## Rb2TeCl4Br2 (space group I4/mmm)
PET-OMAD-S (machine-learned potential) results
formation energy: -1.27 eV per atom

## InSnCrCl6 (space group P3)
DFT (LDA) results
remark: doubtful: it includes the strain energy of another functional's geometry
formation energy: -1.13 eV per atom

## HfTaWN3 (space group P3m1)
PET-OMAD-S (machine-learned potential) results
formation energy: -0.98 eV per atom

## Ag3Bi2 (space group C2/m)
WC results
remark: doubtful: it includes the strain energy of another functional's geometry
formation energy: 0.11 eV per atom